crystal, space group, method, average volume per atom [Å³/atom]
HfCuRbTe3, Pnma, HSE06 hybrid DFT, 31
CdCu2O4, I41/amd, r2SCAN+U, 12
GaLa2P, Cmcm, r2SCAN meta-GGA, 29
Bi4CaO9, P2/c, r2SCAN meta-GGA, 15